DFT results

When alpha-lithium metaborate is calculated with r²SCAN+rVV10, the heat of formation is -2.56 eV per atom. When it is measured, the formation enthalpy is -1032.2 kJ/mol (298.15 K).